DFT results

Compound, System, Functional, Remark, Result
gaseous TeMe(NEt2), name: (diethylamido)(methyl)tellurium, B2GP-PLYP-D3(BJ)//ωB97X-D3(BJ), not checked against measurements, vertical ionization energy 7.65 eV; adiabatic electron affinity (the anion is in loosely held pieces) 0.28 eV; anion vertical detachment energy (the anion is in loosely held pieces) 2.00 eV
"SiO2(101) (α-cristobalite, 4.9 single silanols/nm²)", "band of the C-H stretch of CH3 bonded to N (2 modes per cell) at the reacting site after the step O-HfCl3* + Me2NNH2 → O-HfCl2(NHNMe2)* + HCl (earlier: HfCl4 binds at O-H and loses Cl as HCl), computational cell 1.6 nm² in area", rev-vdW-DF2, the product may have lower forms, mean length of the stretching bonds 1.100 Å
amorphous-phase Hf2Si2O5N2, "reaction Si-O + HBr → Si-Br + H-O of one molecule with one Si-O bond, attack at the Si of one SiO3N1 unit, 1.61 Å bond picked for low saddle-point energy, leaving O shared by 2 Si with a bridging angle of 176°", rev-vdW-DF2 on r2SCAN+rVV10 geometries, "barely checked against measurements; a learned potential made the glass; other bonds change too; probably about 0.2 eV too low, to judge by coupled cluster on molecules; the search is unsure in glasses with a metal; includes the molecule's move from another atom, where it may react more easily; the attacked bond doesn't fully break", activation barrier (from the molecule's lowest state beside the bond) 0.57 eV
third TS in breaking the Ge-O bond of the GeO model cluster Ge(OH)-OGeOH with F⁻ ions in water, "3 further explicit waters, etchant at 1 mol/L, associative path; at this point: 2 H transfers", B3LYP-D4/C-PCM, -, Ge-O distance (bond to the leaving group) 2.013 Å; magnitude of the imaginary frequency 742 cm-1
(111)-oriented polar orthorhombic ZrO2 (space group Pca2_1) between short-circuited (0001)-oriented ruthenium electrodes, "6 cation planes thick, hcp Ru strained to fit the film, abrupt single-domain model, polarization counted from cubic fluorite, with 1 O added for each outermost cation at its top interface, polarized away from the top interface", TASK on r2SCAN+rVV10 geometries, the same calculation in HSE06 missed its lab check, electron barrier (interface that the polarization points away from) 2.96 eV; electron barrier (interface that the polarization points toward) 2.28 eV; hole barrier (interface that the polarization points away from) 2.14 eV; hole barrier (interface that the polarization points toward) 2.81 eV
Mo segregated to the coincidence interface between Cu(111) and N-terminated wurtzite AlN(000-1), "substitutional at the most loosely packed Cu site, 0.72 nm² per solute, 13:9 supercell matching, rotation 13.9°, in-plane strain in AlN of -2.2% and -2.2%", r²SCAN, "not checked against measurements; an idealized interface, with no sites tried inside the AlN; the cell's two interfaces act on each other across the thin layer", segregation energy from a substitutional site in bulk Cu (negative if bound) -0.38 eV
reaction WH2Cp2* + O* → WH2(cyclo[CCHCHCHCH])(Cp)* + OH* on W(110), -, rev-vdW-DF2, -, magnitude of the transition state's imaginary frequency (rigid slab) 1362 cm-1; zero-point correction to the forward barrier -0.12 eV
amorphous InZnO_x (In/Zn = 2/1), "Zn atom (bonded to 5 O; to 4 O without the defect; 2.64 Å from the defect) at interstitial H (charge -1; as a hydroxyl; nearest metals Zn at 2.4 Å, In at 2.5 Å, Zn at 2.6 Å, In at 2.8 Å and In at 3.1 Å)", r²SCAN, "not checked against measurements; a learned potential made the glass; metals trap two of the electrons, and in HSE06 such forms are almost never as stable as charge +1; includes a lasting rearrangement of the glass; without the cell's charged background, about 0.2 eV higher per unit of positive charge; with the core hole its sign may differ", initial-state Zn 1s binding-energy shift (relative to its element's mean in the defect-free film) 0.05 eV; initial-state Zn 1s binding-energy shift (relative to the same atom without the defect) -0.19 eV